{"formula": "Sc2Ir3Rh3B4", "sg": "No. 10", "case": "Ir-site Ru (site 1 of 2), 1 out of 6", "xc": "r2SCAN", "remark": "doubtful", "cell spin magnetic moment [μB]": 1.008}
{"formula": "RbAlS2", "sg": "No. 40", "case": "neutral S-on-Al antisite, 48-atom supercell", "xc": "r2SCAN", "cell spin magnetic moment [μB]": 1, "maximum atom-resolved spin moment [μB]": 0.262}
{"formula": "In4GaAl2N7", "sg": "No. 8", "case": "neutral vacant In site (site 4 of 4), 28-atom supercell", "xc": "MS-PBEl", "cell spin magnetic moment [μB]": 3.001, "maximum atom-resolved spin moment [μB]": 0.579}
{"formula": "LiSrP", "sg": "No. 187", "case": "Sr-site La, 1 out of 8", "xc": "r²SCAN+rVV10", "cell spin magnetic moment [μB]": 1, "maximum atom-resolved spin moment [μB]": 0.135}
{"formula": "GeAs2Te4", "sg": "No. 166", "case": "Ge-site Fe, 14.3% Fe-doped", "xc": "r²SCAN+rVV10", "cell spin magnetic moment [μB]": 4, "maximum atom-resolved spin moment [μB]": 3.325}
{"formula": "CaGa2SiN4", "sg": "No. 121", "case": "neutral vacant Si site, 32-atom supercell", "xc": "PBEsol", "remark": "doubtful: the moment doesn't fit the electron count, so bands are partly filled on this k-mesh", "cell spin magnetic moment [μB]": 3.164, "maximum atom-resolved spin moment [μB]": 0.526}
{"formula": "AlVO4", "sg": "No. 216", "case": "Al-site Pb, 1 out of 8", "xc": "HLE16", "cell spin magnetic moment [μB]": 0.999, "maximum atom-resolved spin moment [μB]": 0.203}
{"formula": "BaHfS3", "sg": "R-3c", "case": "neutral Ba vacancy, 30-atom cell", "xc": "r²SCAN+rVV10", "remark": "doubtful: the moment doesn't fit the electron count, so bands are partly filled on this k-mesh", "cell spin magnetic moment [μB]": 1.82, "maximum atom-resolved spin moment [μB]": 0.257}
{"formula": "Bi2Se3", "sg": "R-3c", "case": "Sn substituting for Bi, 1 in 12", "xc": "HSE06", "remark": "doubtful", "cell spin magnetic moment [μB]": 0.500, "maximum atom-resolved spin moment [μB]": 0.106}
{"formula": "BaSr3O4", "sg": "Pm-3m", "case": "P substituting for O (next to 6 Sr), 1 in 16", "xc": "PBEsol", "cell spin magnetic moment [μB]": 1}
{"formula": "FrYO2", "sg": "No. 194", "case": "neutral vacant Fr site, 32-atom supercell", "xc": "PBEsol", "remark": "doubtful: the moment doesn't fit the electron count, so bands are partly filled on this k-mesh", "cell spin magnetic moment [μB]": 0.541, "maximum atom-resolved spin moment [μB]": 0.043}
{"formula": "PtN2", "sg": "No. 205", "case": "N-site Ni, 1 out of 16", "xc": "PBEsol+SOC", "cell spin magnetic moment [μB]": 0.922, "maximum atom-resolved spin moment [μB]": 0.428, "magnitude of the largest atomic orbital magnetic moment [μB]": 0.005}
{"formula": "TaMo3Se6Te2", "sg": "No. 156", "case": "Mo-site Sb (site 2 of 3), 1 out of 9", "xc": "BEEF-vdW", "remark": "doubtful", "cell spin magnetic moment [μB]": 0.905}
{"formula": "TlAlI4", "sg": "No. 14", "case": "I-site Se (site 1 of 4), 1 out of 16", "xc": "LDA", "cell spin magnetic moment [μB]": 1, "maximum atom-resolved spin moment [μB]": 0.583}
{"formula": "BaPbI", "case": "neutral I vacancy in a sheet, 24-atom cell", "xc": "HSEsol", "remark": "doubtful", "cell spin magnetic moment [μB]": 1}
{"formula": "zinc-blende BeS", "sg": "No. 216", "case": "Be-site Pd, 1 out of 27", "xc": "LDA", "remark": "doubtful: the moment doesn't fit the electron count, so bands are partly filled on this k-mesh", "cell spin magnetic moment [μB]": 1.193, "maximum atom-resolved spin moment [μB]": 0.460}
{"formula": "NiIn2GeO6", "sg": "No. 146", "case": "Ge-site Ga, 1 out of 4", "xc": "AM05", "cell spin magnetic moment [μB]": 7.007, "maximum atom-resolved spin moment [μB]": 1.539}
{"formula": "Na2PdCl6", "case": "neutral Na-on-Pd antisite in a sheet, 36-atom supercell", "xc": "TPSS", "cell spin magnetic moment [μB]": 3, "maximum atom-resolved spin moment [μB]": 0.301}
{"formula": "Sr7H12Br2", "sg": "No. 174", "case": "neutral vacant H site (14-fold site), 63-atom supercell", "xc": "PBEsol", "cell spin magnetic moment [μB]": 1, "maximum atom-resolved spin moment [μB]": 0.028}
{"formula": "cubic double perovskite Sr2AlTaO6", "case": "Sr-site Bi, 1 out of 8", "xc": "OFR2", "cell spin magnetic moment [μB]": 0.996, "maximum atom-resolved spin moment [μB]": 0.448}
{"formula": "monoclinic GdNbO4", "case": "Nb-site In, 1 out of 4", "xc": "PBEsol", "cell spin magnetic moment [μB]": 26, "maximum atom-resolved spin moment [μB]": 6.836}
{"formula": "chalcopyrite CuGaSe2", "case": "Cu-site vanadium, 1 out of 10", "xc": "DSH", "cell spin magnetic moment [μB]": 4, "maximum atom-resolved spin moment [μB]": 2.613}
{"formula": "UNI", "case": "neutral vacant U site in a sheet, 24-atom supercell", "xc": "r2SCAN", "cell spin magnetic moment [μB]": 10, "maximum atom-resolved spin moment [μB]": 1.331}
{"formula": "RaSr3S4", "sg": "No. 65", "case": "Sr-site Na (site 1 of 2), 1 out of 12", "xc": "SCAN+rVV10", "remark": "doubtful: the moment doesn't fit the electron count, so bands are partly filled on this k-mesh", "cell spin magnetic moment [μB]": 0.880, "maximum atom-resolved spin moment [μB]": 0.090}